{"formula": "Ga1 In1 P2", "sg": "Pmn21", "case": "point defect P_In (q = 0), referenced to the elemental phases, 32 atoms per supercell, biaxial ε_∥ = -2.25% in (001)", "xc": "SevenNet-0 (machine-learned potential)", "E_f [eV]": 0.68}